First-principles data

Calculations on InNO2 (space group P3121) with PBEsol yield a hole mass (harmonic mean over directions) of 0.649 m_e, a shear modulus (Hill average) of 8.55 GPa, a Young's modulus (Hill average) of 22.83 GPa, an elastic constant C11 of 32.74 GPa, an elastic constant C12 of 20.87 GPa and an elastic constant C13 of 14.65 GPa.

Calculations on a (010) slab of AsGa4InP4 (space group Cm) (3.9 Å thick) with r2SCAN+SOC (remark: doubtful: it includes the strain energy of another functional's geometry) yield a surface energy of 0.6 J/m2.

With r2SCAN, we obtain for a thin film exposing the (001) face of Pd5V4 (thickness ≈ 7 Å) a work function of 4.3 eV.

Calculations on a (001) slab of Sc2Se3 (space group Fddd) (22.8 Å thick) with PBEsol yield an ionization energy of 5.1 eV.

Calculations on Mg5S3Se2 (space group Immm) with MS2 (remark: doubtful) yield a mean electron effective mass of 0.32 m_e.

Calculations on the (001) surface of Ag2Te3 (space group Immm) (9.9 Å film) with r2SCAN (remark: doubtful) yield a work function of 5.0 eV.

Calculations on an atomically thin sheet of F12MnTa2 (space group P-1) (2 layers thick) with SOGGA yield a net magnetic moment of 0.3 μB/atom.

Experiment gives CMo (P-6m2) a = 2.898, c = 2.809 Å (γ, x-ray diffraction). Calculations on WC-type CMo with r2SCAN yield a lattice constant a of 2.911 Å and a lattice constant c of 2.818 Å.

With r2SCAN, we obtain for a (010) slab of AgNbRb2S4 (space group Fddd) (13.5 Å thick) an electron affinity of 3.1 eV.

With PET-OMat-S (machine-learned potential), we obtain for HK2RbTe (space group P4/mmm) a formation energy of -0.7 eV/atom.

Calculations on a S substitutional on Cl (S_Cl) in Cl2Cu2O5Te2 (space group P-4) (S doping level: 12.5%) with r2SCAN (remark: not the ground state) yield a theoretical widest gap near the Fermi level of 0.613 eV and a theoretical gap between filled and empty levels of 0.613 eV.

Calculations on a (100) slab of Ga2In3Te5 (space group I4/mmm) (8.6 Å thick) with HSE06 yield a work function of 4.6 eV.

With HSE06, we obtain for a (001) slab of Ba2InTe4 (space group P21/m) (9.3 Å thick) (remark: doubtful: it includes the strain energy of another functional's geometry) a surface energy of 0.2 J/m2.

With HSE06, we obtain for a Nb substitutional on Zr (Nb_Zr) in C2NZr6 (space group P-31m) (1 out of 18) (remark: doubtful: the cells may differ in a second way, such as a distortion that only some of them made, so their differences needn't come from the stated change) a density of states within about 0.4 eV of the Fermi level of 0.536 states/eV per atom.

With MACE-MPA-0 (machine-learned potential), we obtain for MgO4Y (space group Cm) a volume of 13 Å³/atom.

Calculations on a (010) slab of Hg2MgTe3 (space group Imm2) (13.8 Å thick) with LAK yield an ionization energy of 5.4 eV.

With BEEF-vdW, we obtain for the (111) surface of VPd3 (space group Pm-3m) (11.1 Å film) a density of states within about 0.2 eV of the Fermi level of 1.184 states/eV per atom, a spin polarisation near the Fermi level of 59.99 % and a largest spin moment on one atom of 1.900 μB.

Calculations on AsAu4Cs2P (space group Amm2) with r2SCAN yield a formation energy of -0.5 eV/atom.

Calculations on a neutral vacant Nb site (Vac_Nb) in InNb4Se4Te4 (space group F-43m) (vs. pure elements, 52 atoms/cell) with PBEsol (remark: doubtful: the cells may differ in a second way, such as a distortion that only some of them made, so their differences needn't come from the stated change) yield a formation energy of 2.8 eV.

With r2SCAN+SOC, we obtain for the (101) surface of Mg2Au2Ag (space group P4/mbm) (11.9 Å film) a density of states within about 0.2 eV of the Fermi level of 0.314 states/eV per atom.

With PBEsol, we obtain for the (001) surface of Au3InSbBi (space group P21/m) (8.8 Å film) a density of states within about 0.2 eV of the Fermi level of 0.397 states/eV per atom.

Calculations on the (110) surface of TiTaNbIr (space group F-43m) (6.7 Å film) with MS-B86bl yield a density of states within about 0.2 eV of the Fermi level of 1.135 states/eV per atom.

Calculations on a (110) slab of CoCs3H6 (space group Fm-3m) (6.2 Å thick) with PBEsol+DMFT yield a largest lasting moment of a d shell in the paramagnet of 0.024 μB and a largest instantaneous moment of a d shell of 1.193 μB.

Calculations on a neutral Tl antisite on the Ba site (Tl_Ba) in Ba2NbO6Tl (space group R-3) (supercell of 30 atoms) with r2SCAN+D3(BJ) yield a net spin moment of the cell of 0.995 μB and a largest spin moment on one atom of 0.228 μB.

Calculations on the (010) surface of TaPt2 (space group Immm) (9.8 Å film) with r2SCAN+SOC yield a surface energy of 3.1 J/m2.

Calculations on a neutral vacant Sr site (Vac_Sr) (site 2 of 2) in AuP5Sr8 (space group I-4) (vs. pure elements, 28 atoms/cell) with PBEsol yield a formation energy of 3.3 eV.

Calculations on orthorhombic AlPdY with PBEsol yield a formation energy of -0.9 eV/atom.

With HSE06, we obtain for a (100) slab of Fe4MgSn6 (space group I-42m) (9.8 Å thick) (remark: doubtful) a spin polarisation near the Fermi level of 5.51 %.

Calculations on a (110) slab of Heusler Ni2SnU (6.8 Å thick) with LDA yield a work function of 3.6 eV.

With mBEEF, we obtain for a (11-20) slab of CHf2 (space group R-3m) (6.5 Å thick) (remark: doubtful: it includes the strain energy of another functional's geometry) a surface energy of 2.7 J/m2.

Calculations on a neutral In antisite on the Cu site (In_Cu) in CuIn5Y (space group P4/mmm) (supercell of 28 atoms) with PBEsol yield a density of states within about 0.4 eV of the Fermi level of 0.386 states/eV per atom.

With HSE06, we obtain for a (100) slab of Ba2Bi2SY2 (space group I4/mmm) (12.9 Å thick) a density of states within about 0.2 eV of the Fermi level of 0.702 states/eV per atom.